Compound & Space group & Case & Functional & Remark & Result & lab value \\
\hline
r-BN & R3m & sheet, 2 layers & rev-vdW-DF2 & doubtful & CBM depth below vacuum 1.52 eV & BN (cubic, F-43m): electron affinity = -0.3 eV \\
CrB-type calcium monosilicide & - & (001) facet, 11.7 Å slab & PW91 & - & vacuum work function 3.37 eV & - \\